{"formula": "orthorhombic Nb2GeSe", "sg": "Imm2, orthorhombic", "xc": "PET-MAD-S 1.6 (machine-learned potential)", "K0 [GPa]": 151}
{"formula": "rhombohedral GeSb2S2Te2", "sg": "R3m, rhombohedral", "case": "2D sheet, 1-layer slab", "xc": "rev-vdW-DF2", "average distance from each atom to its closest neighbor [Å]": 2.829, "thickness excluding van der Waals radii [Å]": 10.19, "a [Å]": 4.063}
{"formula": "trigonal magnesium zinc telluride (MgZnTe2)", "sg": "P3m1, trigonal", "xc": "PBE0@PBE", "calculated bandgap [eV]": 2.71}
{"formula": "rhombohedral BiSbSTe2", "sg": "R3m, rhombohedral", "case": "2D sheet, 1-layer slab", "xc": "revPBE+D3", "remark": "doubtful", "valence band maximum below the vacuum level [eV]": 6.21}